Computed values

Task: estimate the DFT (r2SCAN) result for Co4Ni (Immm).
Answer: plasma frequency 7.25 eV, Fermi velocity vF (rms) 4.98 ×10⁵ m/s, λ × ρ0 6.50 ×10⁻¹⁶ Ω m², smallest principal plasma frequency 7.02 eV, max. plasma freq. 7.61 eV and resistivity × MFP along the best axis 5.91 ×10⁻¹⁶ Ω m²

Task: estimate the DFT (r2SCAN) result for Zr4AuC2Bi (P-6m2).
Answer: plasma frequency 3.57 eV, Fermi velocity vF (rms) 3.71 ×10⁵ m/s, λ × ρ0 15.7 ×10⁻¹⁶ Ω m², smallest principal plasma frequency 2.66 eV, max. plasma freq. 3.95 eV and resistivity × MFP along the best axis 13.3 ×10⁻¹⁶ Ω m²